DFT results

tetragonal Hf2Pd2AlSb in #122, Sn replacing Sb (Sn_{Sb}) / r²SCAN with HSE06 band edges / transition level ε(0/-) measured from the VBM 0.05 eV / transition level ε(0/-) measured down from the CBM 0.64 eV
monoclinic IrSbP(010) in #14, P-terminated, with Sb beneath / r2SCAN / offset of occupied surface levels above the VB edge 0.43 eV / energy separation of unfilled surface states below the conduction-band bottom 0.34 eV / isotropic surface stress f (tensile positive) 0.3 N/m
m-zirconium oxide, F–Al complex (F_{O}–Al_{Zr}) / r2SCAN / association energy ((Al_{Zr}-F_{O})^+ formed from Al_{Zr}^0 + F_{O}^+, energy cost of separating the pair) 0.24 eV / association energy ((Al_{Zr}-F_{O})^0 formed from Al_{Zr}^- + F_{O}^+, energy cost of separating the pair) 0.58 eV
orthorhombic Ag2GeTe2S in #36, vacancy on the Ag sublattice (V_{Ag}), in the growth limit that most favours this defect / r²SCAN+rVV10 with HSE06 band edges / formation energy (charge 0, Fermi level at VBM) 0.47 eV / formation energy (charge -1, Fermi level at VBM) 0.52 eV
monoclinic hafnium dioxide in #14, interstitial Ag (Ag_{i}) / DD-RSH-CAM (remark: further charges may be stable) / zero-phonon transition energy for electron capture by the q = +2 defect 4.73 eV / Franck–Condon relaxation energy on electron trapping by the +2 charge state 1.52 eV / luminescence band maximum for radiative capture of an electron by the defect with charge +2 3.21 eV / emission FWHM at room temperature for electron capture in charge state +2 0.80 eV
CdInPS in R3m, Sn on In's site / HSE06 / transition level ε(+/0) measured from the VBM 1.56 eV / transition level ε(+/0) measured down from the CBM 0.01 eV
monoclinic Zn3Ta2O8(001) in #15, terminated by a half-occupied layer of Zn, with O, O, Ta, 2 O, Zn, 2 O, Ta, O, O, 2 Zn and O beneath / r2SCAN / calculated energy gap at the surface 4.09 eV
tetragonal Zr5Si2Te(001) in #140, terminated by a half-occupied layer of Te, with 2 Zr beneath / r2SCAN / isotropic surface stress f (tensile positive) 1.0 N/m